formula	space group	case	theory	remark	result
ZrCO4	I41/amd	-	PET-OMAD-S (machine-learned potential)	without LO-TO splitting	highest phonon wavenumber at q = 0 (without LO–TO splitting) 980 cm-1
SrAs	P-62m	-	PBEsol	without LO-TO splitting	highest phonon wavenumber at q = 0 (without LO–TO splitting) 229 cm-1
chalcopyrite silver gallium selenide	-	-	PBEsol	doubtful: the gap is so narrow that the bands may be inverted	CBM effective mass 0.04 m₀
IrCuAl2	P4/mmm	-	PBEsol	-	frequency of the lowest Γ-point optical mode (negative values denote imaginary frequencies) 120.9 cm-1; phonon-limited basal-plane resistivity at room temperature 12.35 μΩ-cm; phonon contribution to the c-axis resistivity at room temperature 10.43 μΩ-cm; electron-phonon interaction constant lambda 0.533; electron mean free path λ (300 K) 16.97 nm
ZrSb	Fm-3m	-	r2SCAN	without LO-TO splitting	highest phonon wavenumber at q = 0 (without LO–TO splitting) 194 cm-1
ZrSiO	P4/nmm	-	PBE	without LO-TO splitting	highest phonon wavenumber at q = 0 (without LO–TO splitting) 493 cm-1
Ti2Li	I4/mmm	-	PBEsol	-	ρ_0λ within the basal plane 14.75 10⁻¹⁶ Ω m²; ρλ along the c-axis 13.99 10⁻¹⁶ Ω m²
Nb2ZrTiN4	P4mm	in the unit cell of Hf2ZrTiN4	r2SCAN	-	average distance from each atom to its closest neighbor 2.190 Å; average distance from the Nb site to its 6 nearest neighbors 2.253 Å
CdPbSnSe3	P3m1	-	PBEsol	without LO-TO splitting	highest phonon wavenumber at q = 0 (without LO–TO splitting) 157 cm-1
ScAg2Al	Fm-3m	-	PET-OMAD-S (machine-learned potential)	-	VRH shear modulus G 29.19 GPa; Young's modulus (Voigt–Reuss–Hill average) 79.59 GPa; elastic modulus C11 112.9 GPa; elastic modulus C12 89.22 GPa; elastic modulus C44 52.49 GPa; ν (Hill average) 0.363
cadmium telluride (CdTe)	-	(111) plane strained biaxially by +1.5%	r2SCAN+D3(BJ)	-	strain-induced change in total energy 3.510 meV/atom; average in-plane normal stress (+ tensile, − compressive) 1.077 GPa
In2AlP3	I-4m2	-	PBEsol	-	transverse wave speed c_T in a polycrystalline solid 2.959 km/s; Θ_D (elastic) 342.7 K